Calculated properties

| Crystal | Space group | Functional | Density of states within about 0.4 eV of the Fermi level [states/eV per atom] |
|---|---|---|---|
| ZrTiGeSi$_3$ | #20 | DFT (LDA) | 0.389 |
| molybdenum monoboride | #15 | DFT-PBEsol | 0.429 |